DFT results

Zr2N2ClBr (R3m), freestanding sheet, 2-layer by PBE+D3(BJ) -> mean distance to the nearest neighbour 2.364 Å, height between the outermost atoms 15.87 Å, mean spacing of the layers 9.473 Å